| compound | symmetry | system | theory | result |
|---|---|---|---|---|
| Cd2Pb2PSb3 | C2 | - | LAK | density of states within about 0.4 eV of the Fermi level 0.116 states/eV per atom |
| SnSTe | F-43m | - | DFT-r2SCAN | density of states within about 0.4 eV of the Fermi level 0.268 states/eV per atom |
| Nb2Ni4Al3Ge3 | I4/mmm | at 10 GPa | DFT-PBEsol | density of states within about 0.4 eV of the Fermi level 0.347 states/eV per atom |
| Sn4S2Se5Te | P3m1 | - | rVV10 | density of states within about 0.4 eV of the Fermi level 0.244 states/eV per atom; shear modulus (Hill average) 14.51 GPa; Young's modulus (Hill average) 38.00 GPa; elastic constant C11 82.28 GPa; elastic constant C12 31.66 GPa; elastic constant C13 20.07 GPa |